Simulation summary

Formula & Case & Functional & Remark & Thermodynamic threshold energy at 0 K [eV] \\
\hline
CF2ClCF2⁺ + Cl + 2e⁻ channel in electron ionization of gaseous CF2ClCF2Cl & parent molecule: 1,2-dichlorotetrafluoroethane & ωB97M-V//ωB97X-D3(BJ) & - & 12.46 \\
the gas-phase dissociative ionization e⁻ + SnMe3(NC4H8) → SnMe2(NC4H8) + CH3⁺ + 2 e⁻ & ligand: pyrrolidino & B2GP-PLYP-D3(BJ)//ωB97X-D3(BJ) & not checked against measurements & 12.54 \\
ionizing collision of an electron with a free HfOI2 molecule producing HfOI + I⁺ + 2e & - & ωB97M-V//ωB97X-D3(BJ) & not checked against measurements; includes a large, rough spin-orbit shift & 13.90 \\
gas-phase ion-pair formation e⁻ + HfCpH2 → HfH2⁺ + Cp⁻ + e⁻ & - & B2GP-PLYP-D3(BJ)//ωB97X-D3(BJ) & not checked against measurements & 10.10 \\
ionizing collision of an electron with a free RhCl2Br molecule producing RhClBr + Cl⁺ + 2e & - & B2GP-PLYP-D3(BJ)//ωB97X-D3(BJ) & not checked against measurements; a ground state's spin is unsure & 15.27 \\
gas-phase dissociative ionization e⁻ + Pd(hfac) → Pd⁺ + hfac + 2 e⁻ & hfac: hexafluoroacetylacetonato & PBE0-D3(BJ)//ωB97X-D3(BJ) & not checked against measurements & 11.31 \\
the gas-phase dissociative ionization e⁻ + SeF6 → SeF5 + F⁺ + 2 e⁻ & - & ωB97M-V//ωB97X-D3(BJ) & not checked against measurements & 21.05 \\
gas-phase dissociative electron attachment e⁻ + NEt2 → CH3CHNCH2CH3 + H⁻ & parent molecule: diethylaminyl radical & B2GP-PLYP-D3(BJ)//ωB97X-D3(BJ) & not checked against measurements & 0.68 \\
dissociative attachment process e + WO2I → O + WOI⁻ in the gas phase & - & B2GP-PLYP-D3(BJ)//ωB97X-D3(BJ) & not checked against measurements; a ground state's spin is unsure & 5.45 \\
the gas-phase dissociative ionization e⁻ + MoHCl2 → MoCl2 + H⁺ + 2 e⁻ & - & r2SCAN-D4//ωB97X-D3(BJ) & not checked against measurements & 16.10 \\
ionizing collision of an electron with a free CF3CH2I molecule producing CH2ICF2 + F⁺ + 2e & parent molecule: 1,1,1-trifluoro-2-iodoethane & ωB97M-V//ωB97X-D3(BJ) & - & 22.66 \\
Cl⁻ + MoO2H⁺ (rearranged) ion-pair channel of gas-phase MoO2HCl under electron impact & - & CCSD(T)//ωB97X-D3(BJ) & not checked against measurements; some of this molecule's thresholds have a large triples correction & 9.16 \\
the gas-phase ion-pair formation e⁻ + SnCl2(OiPr) → SnCl(OiPr)⁺ + Cl⁻ + e⁻ & - & PBE0-D3(BJ)//ωB97X-D3(BJ) & not checked against measurements & 7.29 \\
gas-phase dissociative ionization e⁻ + GaMe2(CH2Ph) → GaMe2 + CH2Ph⁺ + 2 e⁻ & - & r2SCAN-D4//ωB97X-D3(BJ) & not checked against measurements & 9.84 \\
the gas-phase dissociative ionization e⁻ + tmeda → (CH3)2NCH2CH2⁺ (rearranged) + NMe2 + 2 e⁻ & parent molecule: tetramethylethylenediamine & PBE0-D3(BJ)//ωB97X-D3(BJ) & - & 7.83 \\
ionizing collision of an electron with a free MoF(NH2) molecule producing Mo(NH2) + F⁺ + 2e & - & r2SCAN-D4//ωB97X-D3(BJ) & not checked against measurements; a structure keeps a stray imaginary mode & 23.12 \\